crystal & space group & method & vibrational contribution to the entropy at 50 K [J/(mol K)] \\
\hline
NiV3O8 & P1 & r2SCAN+U & 7 \\